Formula & System & Theory & Remark & Effective charge of a metal atom over its polar displacement [e] \\
\hline
SnS-type Janus monolayer SiGeTe2 having Si–Te atoms on the top face and Ge–Te atoms on the bottom face & optimized from a polar starting geometry & DFT (PBEsol) & not checked against measurements; another form is lower than the polar one & 8.0 \\